CdNi2Cl6 (space group P-31m); r2SCAN+U+rVV10; distance to the next valence band of its spin: 0.00 eV